crystal; symmetry; functional; remark; result
RbK2LiPb4; Cmcm; DFT-r2SCAN; -; "electron DOS effective mass 0.48 mₑ; NC (300 K) 8.2e+18 per cm³; CB1–CB2 separation 0.05 eV; mh 0.19 mₑ; hole DOS effective mass 0.89 mₑ; effective valence band density of states (300 K) 2.1e+19 per cm³"
Rb2O2 (dirubidium peroxide); Cmce; DFT-r2SCAN; -; "Rb 4p PDOS per atom integrated over occupied states 6.0; occupied Rb 4p band center relative to the valence band maximum -10.98 eV; O 2p PDOS per atom integrated over occupied states 4.7; occupied O 2p band center relative to the valence band maximum -2.48 eV"
La12Mn3Al4Se28; P1; r2SCAN+rVV10; -; "NN Al–Se separation 2.34 Å; NN Mn–Se separation 2.51 Å; NN La–Se separation 2.96 Å"
Mg3Ag4Ga; R-3m; DFT-r2SCAN; metallic, and in good metals electrons carry most of the heat; "Pugh's ratio B/G 2.79; speed of sound (longitudinal) 4.08 km/s; sound velocity vT (shear mode) 2.01 km/s; mean sound velocity vm 2.26 km/s; Debye temperature 259 K; minimum lattice contribution to the thermal conductivity 0.67 W/m-K"
Pd6GaSb; P4/mmm; DFT-r2SCAN; -; "NN Pd–Ga separation 2.75 Å; nearest-neighbour spacing d(Pd–Pd) 2.75 Å; NN Pd–Sb separation 2.80 Å"
Sr5IrSnN2; P4/mmm; r2SCAN+rVV10; -; density of states at the Fermi energy 0.15 per eV per atom
Zr3Rh2PtZn3; P-62m; DFT-r2SCAN; -; "Zn 3d PDOS per atom integrated over occupied states 9.9; zinc 3d band centre (filled states only, Fermi level at zero) -7.28 eV"
Ta5Nb7; Cmmm; DFT-r2SCAN; -; "plasma frequency 7.40 eV; root-mean-square Fermi velocity 5.38 ×10⁵ m/s; ρλ 5.11 ×10⁻¹⁶ Ω m²; smallest intraband plasma frequency 6.55 eV; maximum plasma energy ħω_p 7.86 eV; ρ0λ along the best axis 4.40 ×10⁻¹⁶ Ω m²"
Pt2RhGe; Fmmm; DFT-r2SCAN; -; "imaginary part of the dielectric constant due to interband transitions at 3 eV 19; imaginary part of the dielectric constant due to interband transitions at 5 eV 8.3"
Li2USnCl8; P-1; r2SCAN+U; -; "magnitude of the U spin magnetic moment with spin-orbit coupling 1.76 μ_B; net spin magnetisation including spin-orbit coupling 1.90 μB per formula unit"
Pr6Si4S17; P-1; DFT-r2SCAN; -; energy separation between the two highest valence bands 0.00 eV
Hg3SeS2; Cmc21; r2SCAN+rVV10; -; "shear modulus G 12.8 GPa; modulus of elasticity in tension 35.9 GPa; Poisson's ratio σ 0.40; mass per unit volume 7.72 g/cc; bulk modulus 58.3 GPa; universal anisotropic index 0.34"
CsCl3; Pnma; r2SCAN+rVV10; -; "electron m* (∥ a) 18 mₑ; electron effective mass along c 25 mₑ"
LiScC; F-43m; r2SCAN + spin-orbit coupling; -; "valence-band spin splitting Δv 0.00 meV; spin splitting of the conduction band 0.00 meV"
ScGaTeO6; P-31c; r2SCAN shifted to the HSE06 gap; -; "n(E ⊥ c) at 589 nm 1.97; n (E ∥ c, λ = 589 nm) 1.93"
Pd2CuSn; Pmma; DFT-r2SCAN; -; density of states at the Fermi energy 0.56 per eV per atom